First-principles data

Sr2BiI (space group No. 166) by TASK → conduction-band effective mass 0.41 mₑ
Ta2Cr3C2N3 (space group No. 156), lattice fixed to that of Ta2Mo3C2N3 by r²SCAN → density of states within about 0.2 eV of the Fermi energy 0.324 states/eV per atom